Computed values

crystal & space group & case & theory & remark & result \\
\hline
Cd4Zn4S3Se5 & P3m1 & Ag substituting for Cd (site 2 of 4), 25% Ag & DFT-r2SCAN & - & computed largest energy gap near the Fermi level 0.817 eV; computed E$_{gap}$ (HOMO-LUMO) 0.000 eV \\
SrCuGaSi$_{2}$ & I$\bar{4}$m2, no. 119 & neutral C$_{\mathrm{i}}$ defect, 25-atom host supercell, chemical potentials taken from the elemental phases & PET-MAD-S 1.6 (machine-learned potential) & doubtful & formation energy E$_{f}$ 1.66 eV \\
Cd3AsI3 & Pm & neutral As vacancy, 28-atom cell, from the pure elements & DFT-r2SCAN & - & formation energy E$_{f}$ 2.44 eV \\
ZrTa$_{4}$Co & P4/mmm, no. 123 & - & DFT-PBEsol & - & computed energy gap 0.00 eV \\
Mo$_{2}$Se$_{3}$Te & P2/m, no. 10 & - & r2SCAN+D3(BJ) & - & mean atomic volume 21.7 Å^3/atom \\
Sc$_{4}$Li$_{2}$Al$_{3}$Ga & Amm2, no. 38 & - & DFT-PBEsol & - & mean atomic volume 19.5 Å^3/atom \\
Zr$_{5}$Ge$_{3}$O & P6$_{3}$/mcm, no. 193 & - & DFT-HSE06 & - & D(E) averaged from about 0.4 eV below to about 0.4 eV above E$_{F}$ 0.345 states/eV per atom \\
Ba3Au4Cu2 & C2/m & - & DFT-HSE06 & doubtful: it includes the strain energy of another functional's geometry & formation energy from the elements -0.54 eV/atom \\